{"formula": "Ga3Al3N4As2", "sg": "P3m1", "case": "neutral Ga vacancy (next to 4 N), 36-atom cell", "xc": "r2SCAN", "DOS within ~0.4 eV of EF [states/eV per atom]": 0.095}
{"formula": "Nb2GaC MAX phase", "sg": "P63/mmc, No. 194", "case": "point defect Fe_Ga, 12.5% Fe", "xc": "v2-sregTM", "remark": "doubtful", "total magnetic moment per cell [Bohr magnetons]": 2.573}
{"formula": "Ga3AlAs2Sb2", "sg": "C2, No. 5", "case": "point defect Al_Sb^{0}, 48-atom cell, from the pure elements", "xc": "SG4", "remark": "doubtful", "formation enthalpy [eV]": 1.79}
{"formula": "D022 NbAl3", "sg": "I4/mmm, No. 139", "case": "point defect Re_Nb, 1 in 9", "xc": "MACE-MPA-0 (machine-learned potential)", "energy of substitution [eV]": 1.17}